DFT results

| compound | case | theory | remark | result |
|---|---|---|---|---|
| bare (110) face of tungsten | reaction MoF6 → MoF5* + F* at a full inhibitor layer of ethanol (bound by EtOH → C2H5O* + ½ H2; 6.7 per nm²), less one molecule per cell,, in-plane cell area 1.48 nm², pressure of the gas 10 Pa | transition-state theory on rev-vdW-DF2//r²SCAN+rVV10 | not checked against measurements; each molecule is taken to wait as the bound ion; from a constrained structure, not a true saddle; the adsorbed precursor is ionized, so this holds only at about one per cell; the inhibitors move aside, over an unknown barrier; the reference layer relaxed to a lower form; the top may be a constrained point on the way into the layer; with estimated vibrations | log10(k/s⁻¹) from the adsorbed state at 400 °C 3.2 |
| amorphous HfO2 with 6.7 OH per nm² | reaction O-H* + Hf(NMe2)4 → O-Hf(NMe2)3* + HNMe2 (Hf(NMe2)4 = tetrakis(dimethylamido)hafnium) at a full inhibitor layer of (dimethylamino)dimethyl(3,3,3-trifluoropropyl)silane (bound by SiMe2(C2H4CF3)(NMe2) + H* → SiC5H10F3* + C2H7N; 1.7 per nm²), less one molecule per cell,, 1.19 nm² cell, gas at 10 Pa | transition-state theory on optB88-vdW//r²SCAN+rVV10 | not checked against measurements; from a constrained structure, not a true saddle; one patch of a glass that a learned potential made; the true top may be higher; with estimated vibrations | log10(k/s⁻¹) from the adsorbed state at 250 °C 9.4; log10 of the reaction probability at 250 °C -0.4 |
| (2×2) oxygen-covered Ru(0001) surface (¼ ML in threefold hcp sites) | reaction [C6H5N]H* + Hf(NMe2)4 → [C6H5N]Hf(NMe2)3* + HNMe2 (Hf(NMe2)4 = tetrakis(dimethylamido)hafnium) at a full inhibitor layer of aniline (bound by aniline → C6H6N* + ½ H2; 4.0 per nm²), in-plane cell area 1.76 nm², pressure of the gas 10 Pa | transition-state theory on rev-vdW-DF2//r²SCAN+rVV10 | not checked against measurements; from a constrained structure, not a true saddle; with estimated vibrations | log10(k/s⁻¹) from the adsorbed state at 250 °C -32.1 |
| methylated a-SiO₂ (SiOCH model) with 2.8 Si-CH₃ and 1.4 OH per nm² | reaction O-[C3H9Si]* + Al(iBu)3 → O-Al(iBu)2* + [C3H9Si]iBu (Al(iBu)3 = triisobutylaluminium) at a full inhibitor layer of (dimethylamino)trimethylsilane (bound by SiMe3(NMe2) + H* → SiC3H9* + C2H7N; 0.7 per nm²), in-plane cell area 1.45 nm², pressure of the gas 10 Pa | transition-state theory on HSE06-D3(BJ)//r²SCAN+rVV10 | not checked against measurements; one patch of a glass that a learned potential made; the slab may have a lower form; with estimated vibrations | log10(k/s⁻¹) from the adsorbed state at 250 °C -6.9 |
| bare (100) face of copper | reaction [C4H9S]* + Ru(EtCp)2 → EtCp* + [C4H9S]Ru(EtCp) (Ru(EtCp)2 = bis(ethylcyclopentadienyl)ruthenium) at a full inhibitor layer of butanethiol (bound by BuSH → C4H9S* + ½ H2; 5.9 per nm²), in-plane cell area 1.01 nm², pressure of the gas 10 Pa | transition-state theory on optB88-vdW//r²SCAN+rVV10 | not checked against measurements; a surface atom is drawn up, over an unknown barrier; an inhibitor lifts off the surface, over an unknown barrier; crowded by its periodic images; from a constrained structure, not a true saddle; with estimated vibrations | log10(k/s⁻¹) from the adsorbed state at 250 °C -28.5 |
| bare TiN(100) | reaction AlH3(NMe3) → AlH3* + NMe3* (AlH3(NMe3) = trihydrido(trimethylamine)aluminium) at a full inhibitor layer of butanethiol (bound by BuSH → C4H9S* + ½ H2; 5.6 per nm²), 1.78 nm² cell, gas at 10 Pa | transition-state theory on rev-vdW-DF2//r²SCAN+rVV10 | not checked against measurements; from a constrained structure, not a true saddle; the inhibitors move aside, over an unknown barrier; the reference layer relaxed to a lower form; with estimated vibrations | log10(k/s⁻¹) from the adsorbed state at 250 °C -33.8 |